DFT results

cubic V<sub>3</sub>Co<sub>2</sub>Si (Fd-3m) was studied in r²SCAN, where its formation energy per atom equals -0.30 eV atom⁻¹.

monoclinic Ta<sub>6</sub>Cu<sub>5</sub>Al<sub>5</sub>Si<sub>2</sub> (C2/m) was studied in PBE, where its formation energy per atom equals -0.33 eV atom⁻¹.

NbBe (Pm-3m) (no spin) was studied in r²SCAN, where its formation energy per atom equals 0.06 eV atom⁻¹.

monoclinic KCo<sub>3</sub>Se<sub>6</sub> (Cm) was studied in r²SCAN, where its formation energy per atom equals -0.50 eV atom⁻¹.

Within r²SCAN, YTiB4 (P6/mmm, hexagonal) is found to have a formation energy per atom of -0.83 eV atom⁻¹.

tetragonal CsRuSb (P4/nmm) was studied in PBE, where its formation energy per atom equals -0.16 eV atom⁻¹.

monoclinic lead tin fluoride (PbSnF<sub>4</sub>) (P2<sub>1</sub>) was studied in r²SCAN, where its formation energy per atom equals -2.46 eV atom⁻¹.

Within r²SCAN, Lu2Ag (I4/mmm) is found to have a formation energy per atom of -0.16 eV atom⁻¹.

orthorhombic La<sub>3</sub>In (Pmmn) was studied in r²SCAN, where its formation energy per atom equals -0.37 eV atom⁻¹.

monoclinic Cu<sub>2</sub>SiSe<sub>3</sub> (Cc) was studied in r2SCAN+D3, where its formation energy per atom equals -0.34 eV atom⁻¹.

Within r²SCAN, hexagonal HfWN<sub>2</sub> (P6<sub>3</sub>/mmc) is found to have a formation energy per atom of -0.83 eV atom⁻¹.

Within r²SCAN, hexagonal rubidium telluride (Rb<sub>2</sub>Te) (P6<sub>3</sub>/mmc) is found to have a formation energy per atom of -1.18 eV atom⁻¹.

Within r²SCAN, Lu2Ni15Zn2 (R-3m) is found to have a formation energy per atom of -0.22 eV atom⁻¹.

Within r²SCAN, orthorhombic ZnAlPSe (Pmc2<sub>1</sub>) is found to have a formation energy per atom of -0.75 eV atom⁻¹.

Within r²SCAN, Heusler Ni<sub>2</sub>MnSi is found to have a formation energy per atom of -0.44 eV atom⁻¹.

Within r²SCAN, hexagonal AuCrSe<sub>2</sub> (P6<sub>3</sub>/mmc) is found to have a formation energy per atom of -0.56 eV atom⁻¹.

In experiments on Pt2Si (I4/mmm), the formation enthalpy is -213.4 kJ/mol. Within PBE, hexagonal diplatinum silicide is found to have a formation energy per atom of -0.62 eV atom⁻¹.

Within HSE06, hexagonal NaSrPtH<sub>3</sub> (P6<sub>3</sub>/mmc) is found to have a formation energy per atom of -0.51 eV atom⁻¹.

Measurements on HgSe (α, F-43m) find a formation enthalpy of -57 kJ/mol, or -0.295 eV/atom (298.15 K, third-law evaluation, uncertainty 20, torsion-effusion vapour pressure). cinnabar-type mercury selenide (P3<sub>1</sub>21) was studied in optB86b-vdW, where its formation energy per atom equals -0.16 eV atom⁻¹.

Within r²SCAN, tetragonal NaTiH<sub>4</sub> (P4/mmm) is found to have a formation energy per atom of -0.27 eV atom⁻¹.

Within r²SCAN, triclinic NbReO<sub>2</sub>(PO<sub>4</sub>)<sub>2</sub> (P-1) is found to have a formation energy per atom of -2.31 eV atom⁻¹.

Within r²SCAN, KAlSi2S6 (P1) is found to have a formation energy per atom of -1.09 eV atom⁻¹.

Within r²SCAN, orthorhombic InPaF<sub>6</sub> (Cmme) is found to have a formation energy per atom of -3.52 eV atom⁻¹.

kusachiite (copper bismuth oxide) was studied in r2SCAN+rVV10, where its formation energy per atom equals -1.22 eV atom⁻¹.

Within r²SCAN, Na2C2O5 (P21) is found to have a formation energy per atom of -1.72 eV atom⁻¹.

NaNi3O6 (Cm) was studied in r²SCAN, where its formation energy per atom equals -1.16 eV atom⁻¹.

monoclinic U<sub>3</sub>P<sub>2</sub>Se (C2/m) was studied in r²SCAN, where its formation energy per atom equals -1.41 eV atom⁻¹.

Ir3H8 (Pm-3m) was studied in r²SCAN, where its formation energy per atom equals 0.20 eV atom⁻¹.

orthorhombic V<sub>3</sub>NF<sub>5</sub> (Pmn2<sub>1</sub>) was studied in r²SCAN, where its formation energy per atom equals -2.69 eV atom⁻¹.

orthorhombic Cs<sub>2</sub>CuF<sub>4</sub> (Cmce) was studied in PBE, where its formation energy per atom equals -2.27 eV atom⁻¹.

Within r2SCAN+U, Li4Fe5MoO10 (C2) is found to have a formation energy per atom of -1.85 eV atom⁻¹.

rhombohedral Ni<sub>12</sub>Si<sub>7</sub> (R-3m) was studied in PBE, where its formation energy per atom equals -0.29 eV atom⁻¹.